DFT results

Q: What does r²SCAN + T-matrix and Boltzmann transport give for F on C's site in 3C-SiC in F-43m (charge +3, no free-carrier scattering, 1e20 defects/cm³) (remark: this method missed its lab check on dopants that give free carriers; the defect's scattering is probably a little low; rough, as a distortion around the defect is nearly unstable)?
A: The κ_lat(200 K) is 291 W m-1 K-1, the κ_lat(400 K) is 177 W m-1 K-1 and the κ_lat(600 K) is 128 W m-1 K-1.

Task: estimate the r2SCAN meta-GGA result for an O atom (bonded to 2 In and 1 Zn; 2.65 Å from the defect) at an O vacancy (charge 0; the missing O was bonded to 1 In, 1 Ga and 2 Zn; nearest metals Ga at 1.7 Å, In at 1.8 Å, Zn at 2.5 Å, Zn at 2.6 Å and Ga at 3.4 Å) in amorphous InGaZnO4 (cooled at 270 K/ps) (remark: not checked against measurements; a learned potential made the glass; with the core hole its sign may differ).
Answer: initial-state contribution to the O 1s binding energy shift from the average over O atoms in the defect-free film -0.51 eV and O 1s BE shift (initial state only, same atom, defective minus pristine) 0.16 eV

Task: estimate the r2SCAN meta-GGA result for a Ga atom (bonded to 4 O; 3.53 Å from the defect) at interstitial H (charge -1; as H on metal; nearest metals Zn at 1.7 Å, Zn at 1.8 Å, Ga at 2.2 Å, Zn at 2.9 Å and Zn at 3.1 Å) in amorphous In-Ga-Zn oxide (In:Ga:Zn = 1:1:2) (remark: not checked against measurements; a learned potential made the glass; usually not the lowest form at this charge; includes a lasting rearrangement of the glass; without the cell's charged background, about 0.2 eV higher per unit of positive charge; with the core hole its sign may differ).
Answer: initial-state contribution to the Ga 1s binding energy shift from the average over Ga atoms in the defect-free film -0.38 eV and Ga 1s BE shift (initial state only, same atom, defective minus pristine) 0.04 eV

Task: estimate the B2GP-PLYP-D3(BJ)//ωB97X-D3(BJ) result for electron-impact cracking of SiH₄ gas to SiH₃⁺ + H + 2e⁻ (remark: not checked against measurements).
Answer: thermodynamic threshold energy at 0 K 11.83 eV

Task: estimate the PBEsol ΔSCF on r²SCAN+rVV10 geometries result for a Zr atom (in a molecule with no bond to the surface; bonded to 4 N) of intact adsorbed Zr(NEtMe)4 on amorphous SiO₂ with 4.1 Si-CH₃ groups/nm² (adsorbed at an areal density of 0.69/nm²) (remark: not checked against measurements; one small patch, and a learned potential made the glass; less sure for a transition metal in a compound).
Answer: core-level Zr 3d5/2 binding-energy shift (relative to Zr bonded to 4 N in gaseous Zr(NEtMe)4) -0.68 eV

Q: What does DFT-LDA give for wurtzite AlN doped with 8.33% Y on the cation sites ((0001) film, biaxial strain ε = +1%, one quasi-random cation arrangement in an Al₄₄Y₄N₄₈ cell) (remark: not checked against measurements)?
A: The lattice parameter a is 3.181 angstrom and the c is 4.945 angstrom.

Task: estimate the rev-vdW-DF2 on r²SCAN+rVV10 geometries result for the reaction Si-H + HBr → Si-Br + H2 of one molecule with one Si-H bond in hydrogenated amorphous silicon carbonitride (SiCN:H) with 39% H (modelled as Si36N22C28H54) (at one 1.5 Å bond picked for a low transition state, with the attacked Si bonded to 1 H, 1 N and 2 C, and the leaving H to 1 Si) (remark: barely checked against measurements; the glass is a bond-switching model; probably about 0.2 eV too low, to judge by coupled cluster on molecules; the highest of 2 saddles).
Answer: energy of the activated complex relative to the free gas and the bare glass 0.32 eV and barrier height from the molecule's lowest-energy configuration adjacent to the bond 0.66 eV

Q: What does r2SCAN meta-GGA give for a free-standing 1.17 nm thick (001) film of TaAs in I41md (8 atomic layers, unlike faces with the top one Ta-terminated) (remark: a lower magnetic state may have been missed; magnetic here, unlike the bulk, perhaps spuriously)?
A: The largest atomic moment, m_max is 0.83 Bohr magnetons, the min. on-site moment μ_min (negative if antiparallel to μ_max) is -0.03 Bohr magnetons and the summed site magnetic moments Σm_i per 8-atom cell is 0.88 Bohr magnetons.

Task: estimate the binary-encounter-Bethe (BEB) theory on Hartree-Fock orbitals with an ωB97M-V threshold result for gaseous LaF (name: lanthanum monofluoride) (remark: not checked against measurements; its ionization threshold is unsure; Hartree-Fock's electronic state may differ from DFT's; spin-contaminated).
Answer: Maxwell-averaged electron ionisation rate coefficient ⟨σv⟩ at Te = 2 eV 5e-15 m³/s, Maxwell-averaged electron ionisation rate coefficient ⟨σv⟩ at Te = 3 eV 1.6e-14 m³/s, Maxwell-averaged electron ionisation rate coefficient ⟨σv⟩ at Te = 5 eV 4.6e-14 m³/s and Maxwell-averaged electron ionisation rate coefficient ⟨σv⟩ at Te = 10 eV 1.2e-13 m³/s

Task: estimate the B2GP-PLYP-D3(BJ)//ωB97X-D3(BJ) result for the gas-phase dissociative electron attachment e⁻ + GeMeCl → GeCl + CH3⁻ (remark: not checked against measurements).
Answer: thermodynamic threshold energy at 0 K 2.72 eV

Q: What does r²SCAN+rVV10//rev-vdW-DF2 give for the elementary step SiH₂OC(CH₃)(CHC(CH₃)(O))* → SiHOC(CH₃)(CHC(CH₃)(O))* + H* over the Cu(111) slab (remark: not checked against measurements)?
A: The surface reaction energy ΔE, each adsorbate in its own cell is -0.01 eV.

Task: estimate the r2SCAN meta-GGA result for Ru-segregated Mo(001)/TiN(001) coincidence interface (most energetically favourable site, 1 impurity atom per 0.79 nm², cell matching 8:9, misorientation 45°, strain on TiN -0.7%/-0.7%) (remark: an idealized interface, with no sites tried inside the TiN).
Answer: r_min(Ru–Ti) measured from the solute 2.39 angstrom, r_min(Ru–Mo) measured from the solute 2.63 angstrom, net atomic charge of the Ru solute (Bader) -1.08 e, on-site moment of the Ru solute by Hirshfeld population analysis 0.00 Bohr magnetons and V_Vor(Ru solute) 14.9 Å^3

Task: estimate the PBE0-D3(BJ)/SMD//B3LYP-D4 result for neutral Ge–Si bond hydrolysis in GeH(SiH₃)F–SiH₃ (SiGe cluster model) in water (+3 explicit H2O, pure H2O, associative) (remark: this method missed its lab check; the change with temperature is unreliable; ωB97M-V's barriers for Ge and SiGe are far above those from measured etch rates).
Answer: decadic logarithm of the Eyring–Polanyi rate per bond in s⁻¹ at 80 °C in neat water -11.3 and decadic logarithm of the Eyring–Polanyi rate per bond in s⁻¹ at 160 °C in neat water -8.2

Q: What does r2SCAN meta-GGA give for the CsCl-type RhAl(110) / 4 atomic planes of rock-salt TiN(001) / CsCl-type RhAl(110) junction (layers given from bottom to top, coincidence supercell of 7:10:7 surface cells, strain ≤ 1%, close-packed directions rotated by 9° then 9° from one crystal to the next) (remark: an idealized interface)?
A: The interlayer distance between TiN and the upper RhAl is 2.52 angstrom, the smallest nitrogen-aluminum distance between the TiN and the upper RhAl is 2.11 angstrom, the smallest nitrogen-rhodium distance between the TiN and the upper RhAl is 2.24 angstrom, the smallest titanium-aluminum distance between the TiN and the upper RhAl is 2.86 angstrom and the smallest titanium-rhodium distance between the TiN and the upper RhAl is 2.45 angstrom.

Task: estimate the LAK on r²SCAN geometries result for an O atom (bonded to 3 In and 1 Ga; to 2 In and 1 Ga without the defect; 3.02 Å from the defect) at interstitial H (charge -1; as a hydroxyl; nearest metals In at 2.8 Å, In at 2.8 Å, In at 2.9 Å, In at 3.0 Å and In at 3.1 Å) in amorphous mixed oxide of indium, gallium and zinc in the atomic proportions 2:1:1 (remark: such values missed their lab check; a learned potential made the glass; it may ionize in a larger cell; metals trap two of the electrons, and in HSE06 such forms are almost never as stable as charge +1; includes a lasting rearrangement of the glass).
Answer: ¹⁷O quadrupolar coupling constant C_Q -3.60 MHz

Q: What does rev-vdW-DF2 give for the reaction HI* + O* → OH* + I* on Ni/Si-terminated NiSi(010) (axes b < a < c) (remark: not checked against measurements)?
A: The surface reaction energy ΔE, each adsorbate in its own cell is -1.11 eV.

Task: estimate the LDA on r²SCAN+rVV10 geometries result for the 180° domain wall on (11-20) in wurtzite ZnS (the armchair inversion boundary, at -4% biaxial strain across the polar axis) (remark: not checked against measurements).
Answer: domain wall energy density 280.8 mJ/m² and activation energy per unit area for moving the entire domain wall one step 205.3 mJ/m²

Q: What does transition-state theory on HSE06-D3(BJ)//r²SCAN+rVV10 with a CCSD(T) cluster correction give for the reaction SiH3CH3(g) + H* → SiH2CH3* + H2(g) (exchange with a surface group; the two bonds swap partners) at a surface Ge atom next to Ge on H:Si(001)-2×1 (calculated in a cell of 2.36 square nanometers) (remark: not checked against measurements)?
A: The log10 of the rate constant (s⁻¹) for reaction from the adsorbed state at 800 °C is 1.9.

Q: What does ωB97M-V//ωB97X-D3(BJ) give for the gas-phase dissociative ionization e⁻ + GaF2I → GaF2⁺ + I + 2 e⁻ (remark: not checked against measurements)?
A: The thermodynamic threshold energy at 0 K is 12.09 eV.

Task: estimate the optB88-vdW//r²SCAN+rVV10 result for the reaction Si-H* + PH3 → Si-PH2* + H2 on Si(100)-(2×1) with two H per dimer, one on each dimer atom (cell footprint 1.18 nm²) (remark: r2SCAN+rVV10 missed its lab check on barriers).
Answer: energy barrier with respect to the adsorbed state 2.15 eV and transition-state energy relative to the separated reactants 1.89 eV

Q: What does ωB97M-V//r²SCAN+rVV10 give for the reaction O-H* + Si3H8 → O-SiH(SiH3)2* + H2 on a-Si₂N₂O surface with 1.7 NH₂ nm⁻², 3.4 OH nm⁻² and 3.4 NH nm⁻² (cell footprint 1.18 nm²) (remark: not checked against measurements; its edge-sharing tetrahedra may be unusually reactive; one patch of a glass that a learned potential made; the slab has a lower form)?
A: The E(adsorbed products) − E(separated reactants) is -1.10 eV and the overall reaction energy, separated reactants to separated products is -1.10 eV.

Q: What does BEEF-vdW on rescaled rev-vdW-DF2 geometries give for Zn-doped stepped Ir(211) (one substitutional dopant in the top plane) (remark: the same calculation in rev-vdW-DF2 missed its lab check on pure metals)?
A: The Zn-for-Ir substitution energy vs. solid zinc and iridium is -1.29 eV and the impurity segregation energy, E(this site) − E(same site type 4.6 Å deep) is -1.37 eV.

Task: estimate the r²SCAN-D4/SMD//B3LYP-D4 result for the silicon nitride wet-etch step in which two HF molecules cleave the Si-N bond of the model cluster SiF₃-NHSiH₃ in water (with 3 extra water molecules treated explicitly, 1 mol L⁻¹ preassembled etchant, via an associative pathway) (remark: this method missed its lab check; no saddle was found, so a constrained structure stands in for it).
Answer: Gibbs free energy change at 25 °C on going from the separated reactants to transition state 4 (breaking of the Si-N bond) -30.1 kJ mol⁻¹

Q: What does HSE06 hybrid DFT give for an N vacancy in a sandwich of amorphous ZrO₂ between TiN(001) electrodes (interface 1, first electrode layer from the oxide, 5 titanium neighbours, N = 8.6×10¹³ cm⁻²) (remark: one site in one model; the oxide holds a little charge at the Fermi level; only its sign was checked against measurements)?
A: The electron injection barrier shift (positive = EWF increase) is -0.06 eV.

Task: estimate the r²SCAN+rVV10 result for the reaction AlCl3 → AlCl2* + Cl* (dissociative adsorption) on clean rhodium (111) surface (cell cross-section 0.99 nm² parallel to the surface) (remark: r2SCAN+rVV10's magnetism here may be an artefact).
Answer: Bader atomic charge Q(Al) of the reacting atom in the transition-state structure 2.31 e and Bader atomic charge Q(Cl) of the reacting atom in the transition-state structure -0.57 e

Q: What does r²SCAN+rVV10 give for polar orthorhombic Hf₀.₅Zr₀.₅O₂ (space group 29) with cation-site Y at 12.5% and compensating O vacancies on 3.12% of the O sublattice ((111) film, biaxial strain ε = +2%, one quasi-random cation arrangement in a Hf₁₄Zr₁₄Y₄O₆₂ cell) (remark: the polar phase is strongly distorted)?
A: The V/N_cation is 34.79 Å^3, the average anion off-centering along the polar direction, relative to the fluorite sites is 0.209 angstrom and the mean in-plane stress (tensile positive) is 5.3 GPa.

Q: What does RPBE//r²SCAN+rVV10 give for the removal of one surface atom as H2O(g) on restructured bare (001) surface of monoclinic HfO₂ following uptake of 11.4 HBr per nm² (simulation cell with a 1.05 nm² cross-section parallel to the surface) (remark: not checked against measurements; a rebuilt layer, which a real surface needn't reach; an upper bound)?
A: The energy cost of removal at the easiest site found, with any ligands abstracted from the surface is 0.99 eV.

Q: What does r²SCAN ΔSCF give for an In atom (neighbours O at 2.09, 2.09, 2.10, 2.13 and 2.15 Å; nearest metal Ga at 3.20 Å; 2.33 Å from the defect) at an O vacancy (charge +2; the missing O was bonded to 3 In and 1 Ga; nearest metals Ga at 2.0 Å, In at 2.3 Å, In at 2.5 Å, In at 2.7 Å and In at 3.3 Å) in non-crystalline In-Ga oxide of metal composition In:Ga = 1:1 (remark: not checked against measurements; a learned potential made the glass; without the cell's charged background, about 0.2 eV higher per unit of positive charge)?
A: The In 3d XPS binding energy shift vs. the mean over In atoms in the defect-free film is -0.03 eV.

Task: estimate the B2GP-PLYP-D3(BJ)//ωB97X-D3(BJ) result for the gas-phase dissociative electron attachment e⁻ + PdCpF → PdF + Cp⁻ (remark: not checked against measurements; a ground state's spin is unsure).
Answer: thermodynamic threshold energy at 0 K 0.56 eV

Task: estimate the r²SCAN-D4//ωB97X-D3(BJ) result for the gas-phase dissociative electron attachment e⁻ + InMe2(NCO) → InMe2⁻ + NCO (remark: not checked against measurements).
Answer: thermodynamic threshold energy at 0 K 2.85 eV

Q: What does detailed balance with unit sticking on optB88-vdW//rev-vdW-DF2 give for C₂H₆ on Al/Ir-terminated IrAl(110) (remark: the same calculation in rev-vdW-DF2 missed its lab check on binding energies)?
A: The log10 k_des(200 °C) in s⁻¹ is 11.3, the log10 k_des(300 °C) in s⁻¹ is 11.6 and the log10 k_des(400 °C) in s⁻¹ is 11.8.

Q: What does r²SCAN-D4/SMD//B3LYP-D4 with no outer waters give for the aqueous conversion of [AsO2(HO2)(OH)]⁻ (tetrahedral, singlet, ligand bound by 1 O, protonated at O) to [AsO(HO2)(OH)3]⁻ (trigonal bipyramidal, singlet, ligand bound by 1 O, protonated at O) (balanced by liquid water; ligand, in any protonation state: peroxide) (remark: not checked against measurements)?
A: The standard Gibbs energy difference (products − reactants) at 25 °C is 22.5 kJ mol⁻¹.